MoCoSi [P4/nmm] by DFT-r2SCAN => formation energy per atom -0.35 eV per atom
ordered ZrAl1.5Ga0.5 [Fmmm] by DFT-r2SCAN => formation energy per atom -0.51 eV per atom
TaMoPt8 [Cmmm] by DFT-HSE06 => formation energy per atom -0.36 eV per atom
AgGaSe2 [P3m1] by DFT-HSE06 => formation energy per atom -0.40 eV per atom; vs experiment: AgGaSe2 (I-42d): formation enthalpy -239.4 kJ/mol (298 K, EMF)
BaGaBO4 [Pnma] by DFT-r2SCAN => formation energy per atom -2.67 eV per atom
PdAu2CuIn2 [P3m1] by RPA@r2SCAN (remark: doubtful: it includes the strain energy of another functional's geometry) => formation energy per atom -0.24 eV per atom
MgZnGa [P63/mmc] by DFT-PBEsol => formation energy per atom -0.11 eV per atom
C4H4S2 [P2_1] by DFT (LDA) => formation energy per atom 0.21 eV per atom
ordered Si0.4Ge0.6 [R3m] by DFT-PBEsol => formation energy per atom 0.01 eV per atom
InBi [P2/m], P2/m chemical order, 50% hetero-pairs by DFT-HSE06 (remark: doubtful: it includes the strain energy of another functional's geometry) => formation energy per atom 0.04 eV per atom
La6Bi3PSe2 [C2/m] by MACE-MPA-0 (machine-learned potential) => formation energy per atom -1.46 eV per atom
YLuSb [P4/nmm] by r2SCAN+rVV10 (remark: doubtful: it includes the strain energy of another functional's geometry) => formation energy per atom -0.97 eV per atom
Ca3AsBrCl2 [P4/mmm] by BEEF-vdW => formation energy per atom -2.07 eV per atom
ScAsS4 [I-4] by DFT-PBEsol => formation energy per atom -0.63 eV per atom
CuInSe2 [Ima2], Ima2 order by N12 (remark: doubtful: it includes the strain energy of another functional's geometry) => formation energy per atom -0.35 eV per atom; vs experiment: CuInSe2 (I-42d): formation enthalpy -200 kJ/mol
NaZnSeH [R-3m] by PBEsol+D3(BJ) => formation energy per atom -0.56 eV per atom